Calculated properties

optB88-vdW run on P7 Pt8 Sb5 Sr2 (space group P1) (remark: doubtful: the gap is so narrow that the bands may be crossed or inverted) finished: calculated band gap Eg = 0.10 eV